compound, space group, system, theory, shear modulus (Hill average) [GPa], Young's modulus (Hill average) [GPa], elastic constant C11 [GPa], elastic constant C12 [GPa], elastic constant C13 [GPa]
hexagonal CuScO2 (copper scandium oxide), P6_3/mmc, constrained to the CuInO2 lattice, DFT (LDA), 52.46, 136.3, 178.3, 46.93, 72.44